Computed values

Crystal  Space group  System  Theory  Computed band gap [eV]
Co3Ni3Cu2  No. 31  [010]–[100] shear strain: +2.25%  GGA-PBEsol  0.00